Calculated properties

LaHgSn2 intermetallic (space group P4/mmm, no. 123), (211) surface | r2SCAN | E_vac − EF: 3.55 eV
hafnium zirconium carbide Hf2Zr2C3 (space group C2/m, no. 12), (101) surface | r2SCAN | E_vac − EF: 3.28 eV
Ti2BN (space group Cmcm, no. 63), (101) surface | r2SCAN | E_vac − EF: 3.59 eV
TaVB3 (space group Cmcm), (101) surface | r2SCAN | E_vac − EF: 4.44 eV